DFT results

Compound & System & Method & Remark & Segregation energy of Ce from the film's middle, negative if favorable [eV per Ce] \\
\hline
a free-standing (100) film of 6 cation layers cut from polar orthorhombic (Pca21) ZrO2 & polar axis c, 1×2 cell, bare, doped with 1 Ce for Zr per 51 Å² cell, dopants in the outermost cation layer & r2SCAN on r2SCAN+rVV10 geometries & the same calculation in r2SCAN+rVV10 missed its lab check; the doped film is only metastable with the dopants in the middle & -0.714 \\